Calculated properties

intermetallic VPt2Al4 in R-3m | r2SCAN | plasma frequency: 4.63 eV | rms electron group velocity at EF: 5.92 ×10⁵ m/s | figure of merit ρ0λ: 15.1 ×10⁻¹⁶ Ω m² | minimum plasma energy ħω_p: 3.58 eV | largest principal plasma frequency: 5.07 eV | product of resistivity and electron mean free path along the most favourable axis: 13.0 ×10⁻¹⁶ Ω m²
titanium indium sulfide (Ti2InS) in R3m | r2SCAN | plasma frequency: 3.17 eV | rms electron group velocity at EF: 2.98 ×10⁵ m/s | figure of merit ρ0λ: 15.8 ×10⁻¹⁶ Ω m² | minimum plasma energy ħω_p: 1.90 eV | largest principal plasma frequency: 3.64 eV | product of resistivity and electron mean free path along the most favourable axis: 12.3 ×10⁻¹⁶ Ω m²
Ti3C2S in P6_3/mmc | r2SCAN | plasma frequency: 2.53 eV | rms electron group velocity at EF: 3.68 ×10⁵ m/s | figure of merit ρ0λ: 31.5 ×10⁻¹⁶ Ω m² | minimum plasma energy ħω_p: 2.35 eV | largest principal plasma frequency: 2.62 eV | product of resistivity and electron mean free path along the most favourable axis: 28.7 ×10⁻¹⁶ Ω m²
AgMgIn2Te4 in Fmm2 | r2SCAN+rVV10 | plasma frequency: 2.80 eV | rms electron group velocity at EF: 7.47 ×10⁵ m/s | figure of merit ρ0λ: 49.5 ×10⁻¹⁶ Ω m² | minimum plasma energy ħω_p: 1.07 eV | largest principal plasma frequency: 4.52 eV | product of resistivity and electron mean free path along the most favourable axis: 20.1 ×10⁻¹⁶ Ω m²